According to DFT (r2SCAN), a substitutional Ba atom in silver (Ag) (12.5% Ba doping) (remark: doubtful: the average over energy may be far from the value at the Fermi level itself, and can even change the other way) has an average DOS within approximately ±0.4 eV of the Fermi level of 0.299 states/eV per atom. At the DFT-LDA level, InAl₂N₂P (#156) shows an average DOS within approximately ±0.4 eV of the Fermi level of 0.071 states/eV per atom. At the DFT (r2SCAN) level, a neutral Mo vacancy in TiMo (Cmmm) (32-atom cell) shows an average DOS within approximately ±0.4 eV of the Fermi level of 1.066 states/eV per atom. At the DFT-LDA level, a P dopant on a S site (next to 3 Nb) in NbWS₄ (#187) (1 of 16 replaced) shows an average DOS within approximately ±0.4 eV of the Fermi level of 0.392 states/eV per atom. According to DFT (PBEsol), a neutral N-site vacancy (next to 6 Ta) in ordered Ta₀.₄Nb₀.₆N (#187) (40-atom supercell) has an average DOS within approximately ±0.4 eV of the Fermi level of 0.195 states/eV per atom. At the DFT (PBEsol) level, TaTi₃Zn₂Si₂ (#42) shows an average DOS within approximately ±0.4 eV of the Fermi level of 0.658 states/eV per atom and an enthalpy of mixing ΔH_mix from the Pmmm end members Ti₂ZnSi and Ta₂ZnSi of -10.84 meV atom⁻¹. At the DFT (PBE) level, güggenite (MgCu₂O₃) shows an average DOS within approximately ±0.4 eV of the Fermi level of 0.375 states/eV per atom, a spin polarization near the Fermi level of 4.88 % and a max. atomic spin moment ms of 0.082 μ_B. In experiments on it, the ordered moment is 0.32 μB (for Cu, very low temperature). At the DFT (PBE) level, a neutral Ti vacancy in HfTiSi4 (Amm2) (30-atom cell) shows an average DOS within approximately ±0.4 eV of the Fermi level of 0.247 states/eV per atom.